* InGaZnO₄ (amorphous, quench rate = 3 K/ps), O atom (neighbours Ga at 1.79 Å (which has 3 O), In at 2.14 Å (5 O), In at 2.25 Å (6 O); 1.99 Å from the defect) at an O vacancy (charge +2; the missing O was bonded to 1 In and 2 Ga; nearest metals Ga at 2.2 Å, In at 2.5 Å, Ga at 2.7 Å, Ga at 3.2 Å and In at 3.7 Å), broadening = 1 eV, energy calibrated to expt. ZnO peak: r2SCAN with a full core hole (remark: such values missed their lab check; a learned potential made the glass; includes a lasting rearrangement of the glass) O K-edge onset energy (σ = 0.25 Mb) 531.46 eV, centroid energy of the O K-edge absorption spectrum between 528 and 548 eV 538.14 eV, position of the 1st of 3 absorption peaks at the O K edge 533.1 eV, O K-edge NEXAFS peak energy (2nd peak out of 3) 538.0 eV, position of the 3rd of 3 oxygen K-edge X-ray absorption peaks 544.9 eV
* glassy In₂O₃, O atom (neighbours In at 2.23 Å (which has 6 O), In at 2.24 Å (6 O), In at 2.25 Å (6 O)), melt-quench model no. 4, without defects, 1 eV smearing, energy calibration from the experimental ZnO peak position: r2SCAN with a full core hole (remark: such values missed their lab check; a learned potential made the glass) O K-edge onset energy (σ = 0.25 Mb) 530.92 eV, centroid energy of the O K-edge absorption spectrum between 528 and 548 eV 537.60 eV, position of the 1st of 4 absorption peaks at the O K edge 532.4 eV, O K-edge NEXAFS peak energy (2nd peak out of 4) 536.1 eV, position of the 3rd of 4 oxygen K-edge X-ray absorption peaks 538.1 eV, oxygen K-edge absorption peak energy (4th of 4 peaks) 544.4 eV